DFT results

According to Boltzmann equation in r2SCAN, with Si's mass set to 72.6, Ge7SiO16 [Immm] (temperature: 300, mass of: Si, mass: 72.6) has a Γ_4ph/Γ_total of heat-carrying phonons at room temperature (r2SCAN, BTE, mass of one element changed) of 2.9 %, a κ-weighted median phonon MFP at room temperature with mass substitution on one element (Boltzmann transport, r2SCAN meta-GGA) of 85.7 nm, a BTE-calculated LTC along the a axis at room temperature using r2SCAN with one element assigned a different mass of 32.28 W/(m·K), a b-axis lattice thermal conductivity at room temperature (BTE, r2SCAN) with the atomic mass of one element changed of 30.97 W/(m·K) and a κL along c at room temperature (r2SCAN BTE, mass of one atomic species changed) of 45.43 W/(m·K).